r2SCAN+rVV10 predicts that melt-quenched amorphous P₂O₅/Y₂O₃-doped SiO₂ (15.3 mol% P₂O₅ and 7.4 mol% Y₂O₃) (remark: a learned potential made the glass) has a mean Born effective charge of oxygen of -1.64 e, a mean Born effective charge of phosphorus of 3.54 e, a mean Born effective charge of silicon of 3.29 e and a mean Born effective charge of yttrium of 3.59 e.
r2SCAN+rVV10 predicts that melt-quenched amorphous HfOxNy (N/(N+O) = 0.5) (remark: a learned potential made the glass) has a mean Born effective charge of hafnium of 4.91 e, a mean Born effective charge of nitrogen of -3.38 e and a mean Born effective charge of oxygen of -2.74 e.
r2SCAN+rVV10 predicts that melt-quenched amorphous Bi₂O₃-Nb₂O₅-Al₂O₃ (25 mol% Nb₂O₅ and 12 mol% Al₂O₃, balance Bi₂O₃) (remark: a learned potential made the glass) has a mean Born effective charge of aluminum of 2.98 e, a mean Born effective charge of bismuth of 4.12 e, a mean Born effective charge of niobium of 5.73 e and a mean Born effective charge of oxygen of -2.50 e.
r2SCAN+rVV10 predicts that melt-quenched amorphous Al₂₅O₆₀Y₁₅ (remark: a learned potential made the glass) has a mean Born effective charge of aluminum of 2.71 e, a mean Born effective charge of oxygen of -2.02 e and a mean Born effective charge of yttrium of 3.61 e.
r2SCAN+rVV10 predicts that melt-quenched amorphous Hf₀.₆₂Si₀.₃₈OxNy (N/(N+O) = 0.41) (remark: a learned potential made the glass) has a mean Born effective charge of hafnium of 4.75 e, a mean Born effective charge of nitrogen of -2.80 e, a mean Born effective charge of oxygen of -2.39 e and a mean Born effective charge of silicon of 3.43 e.
r2SCAN+rVV10 gives melt-quenched amorphous Si₀.₆₆Al₀.₃₄OxNy (N/(N+O) = 0.4) (remark: a learned potential made the glass) a mean Born effective charge of aluminum of 2.74 e, a mean Born effective charge of nitrogen of -2.21 e, a mean Born effective charge of oxygen of -1.86 e and a mean Born effective charge of silicon of 3.20 e.
r2SCAN+rVV10 predicts that melt-quenched amorphous Si₀.₆₄H₀.₂₅C₀.₁₁ (2.160 g/cm3) (remark: a learned potential made the glass; the alloy has partly unmixed) has a mean Born effective charge of carbon of -1.16 e, a mean Born effective charge of hydrogen of -0.18 e and a mean Born effective charge of silicon of 0.27 e.
r2SCAN+rVV10 gives melt-quenched amorphous Al₀.₅₈Zr₀.₄₂OxNy (N/(N+O) = 0.47) (remark: a learned potential made the glass) a mean Born effective charge of aluminum of 2.81 e, a mean Born effective charge of nitrogen of -2.86 e, a mean Born effective charge of oxygen of -2.39 e and a mean Born effective charge of zirconium of 4.71 e.
r2SCAN+rVV10 gives melt-quenched amorphous Si₀.₅₈B₀.₄₂OxNy (N/(N+O) = 0.47) (remark: a learned potential made the glass) a mean Born effective charge of boron of 2.04 e, a mean Born effective charge of nitrogen of -2.05 e, a mean Born effective charge of oxygen of -1.76 e and a mean Born effective charge of silicon of 3.24 e.
r2SCAN+rVV10 gives melt-quenched amorphous Si₀.₉₅Zn₀.₀₅O₁.₉₅ (remark: a learned potential made the glass) a mean Born effective charge of oxygen of -1.59 e, a mean Born effective charge of silicon of 3.18 e and a mean Born effective charge of zinc of 1.77 e.
r2SCAN+rVV10 gives melt-quenched amorphous Ga₂₃Sb₃₀Te₄₇ (remark: a learned potential made the glass) a mean Born effective charge of gallium of 2.35 e, a mean Born effective charge of antimony of 1.39 e and a mean Born effective charge of tellurium of -2.05 e.
r2SCAN+rVV10 predicts that melt-quenched amorphous Si₀.₅₅B₀.₄₅OxNy (N/(N+O) = 0.37) (remark: a learned potential made the glass) has a mean Born effective charge of boron of 2.09 e, a mean Born effective charge of nitrogen of -1.99 e, a mean Born effective charge of oxygen of -1.73 e and a mean Born effective charge of silicon of 3.26 e.
r2SCAN+rVV10 gives amorphous Hf48Y20Al17La15 oxide (remark: a learned potential made the glass) a mean Born effective charge of aluminum of 2.87 e, a mean Born effective charge of hafnium of 4.79 e, a mean Born effective charge of lanthanum of 4.17 e, a mean Born effective charge of oxygen of -2.41 e and a mean Born effective charge of yttrium of 3.86 e.
r2SCAN+rVV10 predicts that amorphous Si56Ca44 oxide (remark: a learned potential made the glass) has a mean Born effective charge of calcium of 2.34 e, a mean Born effective charge of oxygen of -1.75 e and a mean Born effective charge of silicon of 3.05 e.
r2SCAN+rVV10 predicts that melt-quenched amorphous SiO₂-Y₂O₃-HfO₂ (34.9 mol% HfO₂ and 20.5 mol% Y₂O₃, balance SiO₂) (remark: a learned potential made the glass) has a mean Born effective charge of hafnium of 4.64 e, a mean Born effective charge of oxygen of -2.10 e, a mean Born effective charge of silicon of 3.25 e and a mean Born effective charge of yttrium of 3.79 e.
r2SCAN+rVV10 gives melt-quenched amorphous As₁₉Ge₃₁Se₅₀ (remark: a learned potential made the glass) a mean Born effective charge of arsenic of 0.45 e, a mean Born effective charge of germanium of 2.19 e and a mean Born effective charge of selenium of -1.54 e.